Formula	Symmetry	System	Theory	Remark	log10 of the equilibrium association constant K = [XY]/([X][Y]) in dilute solution at 100 °C (pair and free-solute concentrations per host atom)	log10 of the equilibrium association constant K = [XY]/([X][Y]) in dilute solution at 400 °C (pair and free-solute concentrations per host atom)
Cu	Fm-3m	N-S pair (interstitial N and S on Cu's site), 108-site supercell	RPBE on rescaled r2SCAN geometries	not checked against measurements; only an order of magnitude, with no vibrational entropy	3.1	2.1
Al	Fm-3m	H-S pair (interstitial H and S off-centre on a vacant Al site), 108-site supercell	DFT-r2SCAN	not checked against measurements; may include binding to the vacancy beside S; only an order of magnitude, with no vibrational entropy	5.3	2.8